DFT results

When the perovskite SrIrO3 (001) surface (Pnma) (11.0 Å film) is calculated with LDA, the VBM depth below vacuum is 5.24 eV.
We ran HSEsol on the ordered In0.5Ga0.5Sb (010) surface (Pmn2_1) (18.0 Å film) and found that its VBM depth below vacuum is 4.76 eV.
We ran HSE06 on the (110) surface of Ga2GeS (I-42d) (11.9 Å film) and found that its VBM depth below vacuum is 5.28 eV.
We ran LDA on the TlNO2 (10-10) surface (P3_121) (15.9 Å film) (remark: doubtful: the cells may differ in a second way, such as a distortion that only some of them made, so their differences needn't come from the stated change) and found that its VBM depth below vacuum is 5.35 eV.
When the Na2MgSnSe4 (100) surface (I-4) (17.2 Å film) is calculated with HSE06, the VBM depth below vacuum is 6.39 eV.
We ran TASK on a (11-20) film of CdInPSe (about 8 Å thick (on the ordered crystal's own axes)) and found that its VBM depth below vacuum is 5.77 eV.
We ran SG4 on a sheet of BiNO4 (Aem2) (2 layers) and found that its VBM depth below vacuum is 8.00 eV.
When the Sr2Ag2PBi (11-20) surface (P3m1) (9.3 Å film) is calculated with HSE06, the VBM depth below vacuum is 4.06 eV.